Compound & Symmetry & Theory & Result \\
\hline
C16H7CuN9 & P-1 & r2SCAN+rVV10 & C24 0.7 GPa; C25 4.4 GPa; C26 -2.3 GPa; C34 4.3 GPa; C35 13.0 GPa; C36 0.3 GPa \\
K3Nd(C2O4)3·3H2O & P-1, no. 2 & r2SCAN+rVV10 & C24 1.6 GPa; C25 5.7 GPa; C26 4.7 GPa; C34 3.5 GPa; C35 7.0 GPa; C36 2.2 GPa \\
Y3SiTe2 & Immm, no. 71 & r2SCAN+rVV10 & C11 120 GPa; C12 18.8 GPa; C13 57.7 GPa; C22 175 GPa; C23 24.0 GPa; C33 111 GPa \\
InCrTeO6 & P-31c & r2SCAN+U & C11 337 GPa; C12 139 GPa; C13 115 GPa; C33 217 GPa; C44 85.1 GPa; C15 1.1 GPa \\
K2SnSe3 & P-1 & r2SCAN+rVV10 & C44 12.5 GPa; C55 6.2 GPa; C66 5.6 GPa; C14 2.0 GPa; C15 -3.3 GPa; C16 -2.7 GPa \\
C8H20N6O4S2 & P-1, no. 2 & r2SCAN+rVV10 & C11 30.9 GPa; C12 13.8 GPa; C13 8.1 GPa; C22 43.0 GPa; C23 14.7 GPa; C33 30.9 GPa \\
HfTa2C2 & Immm & DFT-r2SCAN & C44 87.5 GPa; C55 177 GPa; C66 138 GPa \\
Mn3B4 & Immm, no. 71 & DFT-r2SCAN & C11 555 GPa; C12 140 GPa; C13 115 GPa; C22 378 GPa; C23 121 GPa; C33 533 GPa \\
Zr6Bi2Sb & P-62m, no. 189 & DFT-r2SCAN & C11 152 GPa; C12 99.1 GPa; C13 81.9 GPa; C33 142 GPa; C44 49.2 GPa \\
Ca3Ga2Si4 & C2/m & DFT-r2SCAN & C11 104 GPa; C12 41.3 GPa; C13 33.1 GPa; C22 141 GPa; C23 48.5 GPa; C33 122 GPa \\
La4IrTeSe2 & P2/m & r2SCAN+rVV10 & C11 95.6 GPa; C12 41.8 GPa; C13 45.6 GPa; C22 119 GPa; C23 52.5 GPa; C33 97.4 GPa \\
FeGaSbO6 & C2/c, no. 15 & r2SCAN+U & C46 4.4 GPa \\